Simulation summary

Task: estimate the r2SCAN+D3(BJ) result for InGa₂S₂Se (Cm, #8).
Answer: E_form -0.69 eV atom⁻¹